| Compound | Theory | Remark | Energy difference between substitutional H and the most stable state of H there [eV] | E(H_i) − E(most stable H state there) [eV] |
|---|---|---|---|---|
| H diffusion along the Σ3(112)[1-10] symmetric tilt GB in fcc Rh | r2SCAN | this method missed its lab check | 1.34 | 0.00 |